Calculated properties

Ti15PtO32 (I-4m2) / r2SCAN+U / E_f: -3.12 eV atom⁻¹
Ti3CoO7 (P-1) / DFT (r2SCAN) / E_f: -2.92 eV atom⁻¹
NiScB4 (Pbam) / DFT (r2SCAN) / E_f: -0.60 eV atom⁻¹
Hf3Zr3Mo4N6S8Br6 (P3) / DFT (r2SCAN) / E_f: -1.53 eV atom⁻¹
NiGeSb2 (P21/c) / DFT (r2SCAN) / E_f: -0.10 eV atom⁻¹
Ge2SiO6 (Ibam) / hybrid DFT (HSE06) / E_f: -2.07 eV atom⁻¹
LiTeOF5 (C2/m) / DFT (r2SCAN) / E_f: -2.19 eV atom⁻¹
PtNi6O8 (Fm-3m) / r2SCAN+U / E_f: -1.12 eV atom⁻¹
Th2YN2 (P-3m1) / DFT (r2SCAN) / E_f: -1.32 eV atom⁻¹
Mo8OsMg23O48 (R3) / hybrid DFT (HSE06) / E_f: -2.38 eV atom⁻¹
CsPt5SnTe2 (Cmmm) / DFT (PBEsol) / E_f: -0.42 eV atom⁻¹
Ga2Zr6Sc3Ge6Te (Pnma) / r2SCAN+rVV10 / E_f: -0.88 eV atom⁻¹